Simulation summary

We ran DFT-r2SCAN on an O vacancy with added 2 H near the interface of nitrided SiO2 on the polar faces of 4H-SiC (0.9 Å into the amorphous SiO2 from interface 1, the Si face, (0001), of 4H-SiC against nitrided SiO2) (remark: one site in one model; shallow levels aren't counted) and found that its favored charge state with the Fermi energy at the 4H-SiC VBM is 2 e and its q at EF = E_CBM (4H-SiC) is 0.00 e.
We ran DFT-r2SCAN on an O atom (bonded to 1 In and 2 Zn at 1.85 to 2.07 Å) in amorphous InGaZnO4 with a low mass density of 4.75 g cm⁻³ (no defects, quench #3) (remark: such values missed their lab check; a learned potential made the glass) and found that its C_Q(¹⁷O) is 4.87 MHz and its electric field gradient asymmetry parameter is 0.54.
When the reaction O-H* + PH2(tBu) → O-PH(tBu)* + H2 (PH2(tBu) = (tert-butyl)phosphine) on amorphous Si2N2O with 1.7 NH2, 3.4 OH and 3.4 NH per nm² (1.18 nm² cell) is calculated with optB88-vdW//r²SCAN+rVV10 (remark: not checked against measurements; its edge-sharing tetrahedra may be unusually reactive; one patch of a glass that a learned potential made; the gaseous product is hardly bound there; the slab has a lower form), the energy of the adsorbed products relative to the separated reactants is -0.23 eV.
When substitutional fluorine on the carbon site in β-SiC (3C polytype, charge +2, spin 1/2, about C3v symmetry, nucleus: C with 4 Si at 1.87 to 1.89 Å, 4.53 Å from the atom with the most spin, mean of 3 alike) is calculated with DFT-HSE06 (remark: probably depends on the cell's size), the carbon-13 contact hyperfine coupling is 16.3 MHz, the dipolar ¹³C hyperfine coupling constant T (A∥ = a_iso + 2T) is 0.23 MHz, the integrated spin magnetization in the atom's Voronoi volume is 0.005 electrons, the s-orbital spin population in the atom's PAW sphere is 0.002 electrons and the spin-up minus spin-down p occupation in the atom's PAW sphere is 0.001 electrons.
We ran detailed balance with unit sticking on rev-vdW-DF2 on (CH3)3CNH2 adsorbed on the W (110) facet (remark: this method missed its lab check on binding energies) and found that its log10 of the thermal desorption rate constant k_des in s⁻¹ at 200 °C is 2.7, its log10 of the thermal desorption rate constant k_des in s⁻¹ at 300 °C is 5.2 and its log10 of the thermal desorption rate constant k_des in s⁻¹ at 400 °C is 6.9.
When the reaction PH3(g) → PH2* + H* (dissociative adsorption) at facing atoms of two dimer rows (bare Si and bare Si) on clean Si(001)-2×1 (2.36 nm² cell) is calculated with r²SCAN+rVV10 (remark: not checked against measurements), the E_ads of the unreacted molecule (negative = bound) is -1.30 eV.
We ran PBEsol on r²SCAN geometries on the model's only Ti atom bonded to five N in the electrode in a stack of amorphous Ta2O5 capacitor with TiN(001) electrodes and 5.2 excess O atoms per nm² (remark: atoms' shifts narrowly missed their lab check; one small model of the interface) and found that its initial-state ΔEB(Ti 2p) relative to the mean EB inside the electrode is 0.23 eV.
When the reaction SiH2(g) + H* → SiH3* (insertion in a surface bond) at a surface Ge atom on H-terminated Ge(001)-(2×1) (lateral cell area of 2.56 nm²) is calculated with HSE06-D3(BJ)//r²SCAN+rVV10 (remark: not checked against measurements; a structure isn't fully relaxed), the energy change on going from the separated reactants to the product is -3.16 eV.